Computed values

Ca₃LaP₂N (No. 71), electrons as charge carriers / r2SCAN + spin-orbit coupling (remark: The undoped crystal's own electrons and holes change the coefficient by 10 μV/K or more up to 10¹⁸ per cm³ at 900 K, and the second set's often at heavier doping and lower temperature too. Those values hang on the gap, and on giving electrons and holes the same relaxation time. r2SCAN usually makes a gap too narrow. HSE06 gives these bands a gap of 1.41 eV) / largest ratio of power factor to scattering time at 300 K: 4.3 ×10¹⁰ W/(m K² s) / largest ratio of power factor to scattering time at 600 K: 13 ×10¹⁰ W/(m K² s) / largest ratio of power factor to scattering time at 900 K: 28 ×10¹⁰ W/(m K² s)